Within WC, Ge5 Se5 Sn1 Te1 (space group P3m1) (remark: doubtful: the gap is so narrow that the bands may be inverted) is found to have a harmonic mean of the directional hole effective masses of 0.392 m_e. Cd3 P8 Zn1 (space group P1) was studied in PBEsol (remark: doubtful), where its harmonic mean of the directional hole effective masses equals 0.557 m_e. Al5 P2 Sb3 (space group R3m) was studied in PBEsol, where its harmonic mean of the directional hole effective masses equals 0.228 m_e, its shear modulus (VRH average) equals 33.53 GPa, its Hill-averaged Young's modulus equals 85.36 GPa, its C11 equals 111.8 GPa and its C12 equals 38.86 GPa. Cd1 S6 Se2 Zn7 (space group P3m1) was studied in PBEsol, where its harmonic mean of the directional hole effective masses equals 0.377 m_e, its shear modulus (VRH average) equals 29.68 GPa, its Hill-averaged Young's modulus equals 78.24 GPa, its C11 equals 112.6 GPa and its C12 equals 54.59 GPa. Within TM, InAl7N5P3 (space group Pm) (remark: doubtful: the gap is so narrow that the bands may be inverted) is found to have a harmonic mean of the directional hole effective masses of 0.466 m_e. Within r2SCAN+D4, Al1 Ga1 Po1 Te4 (space group I-4) is found to have a harmonic mean of the directional hole effective masses of 0.995 m_e. Al1 Ga1 Mg1 S1 Se1 Te2 (space group P1) was studied in AK13, where its harmonic mean of the directional hole effective masses equals 1.249 m_e. Within PBEsol, Cd2 O6 P1 Y1 (space group R-3) is found to have a harmonic mean of the directional hole effective masses of 3.143 m_e, a shear modulus (VRH average) of 81.07 GPa, a Hill-averaged Young's modulus of 212.5 GPa, a Poisson's ratio from the Hill-averaged bulk and shear moduli of 0.311 and a longitudinal sound velocity vl (polycrystalline) of 6.699 km s⁻¹. Bi1 Ru1 Ta1 (space group F-43m) was studied in LAK, where its harmonic mean of the directional hole effective masses equals 0.663 m_e. Li2RbPSe3S (space group Cm) was studied in PBEsol, where its harmonic mean of the directional hole effective masses equals 1.073 m_e, its shear modulus (VRH average) equals 12.94 GPa, its Hill-averaged Young's modulus equals 33.29 GPa, its highest Γ-point phonon frequency of the simulation cell equals 513.1 cm⁻¹, its mixing energy relative to Li2RbPS4 and Li2RbPSe4 in the I-42m structure equals 2.312 meV per atom and its Poisson's ratio from the Hill-averaged bulk and shear moduli equals 0.286. BaCdO2 (space group R-3m) was studied in PBEsol, where its harmonic mean of the directional hole effective masses equals 0.892 m_e, its C11 equals 132.0 GPa, its C12 equals 101.3 GPa, its C13 equals 71.40 GPa, its C33 equals 149.4 GPa and its C44 equals 33.88 GPa. Ba2 S2 Se1 (space group Cmc21) was studied in WC (remark: doubtful), where its harmonic mean of the directional hole effective masses equals 0.541 m_e. As1 Be4 K4 P3 (space group Imm2) was studied in PBEsol, where its harmonic mean of the directional hole effective masses equals 0.390 m_e, its shear modulus (VRH average) equals 35.58 GPa, its Hill-averaged Young's modulus equals 85.10 GPa, its Poisson's ratio from the Hill-averaged bulk and shear moduli equals 0.196 and its longitudinal sound velocity vl (polycrystalline) equals 6.262 km s⁻¹. Within PBEsol, La1 Li2 Lu1 Te4 (space group P2/m) is found to have a harmonic mean of the directional hole effective masses of 0.522 m_e, a shear modulus (VRH average) of 19.78 GPa, a Hill-averaged Young's modulus of 49.93 GPa, a Poisson's ratio from the Hill-averaged bulk and shear moduli of 0.262 and a longitudinal sound velocity vl (polycrystalline) of 3.168 km s⁻¹. Ag1 Br1 Cl3 Na3 (space group Pm-3m) was studied in AM05 (remark: doubtful), where its harmonic mean of the directional hole effective masses equals 0.804 m_e. Ga4 O10 Pb3 Sr1 (space group P1) was studied in MS-B86bl, where its harmonic mean of the directional hole effective masses equals 1.469 m_e.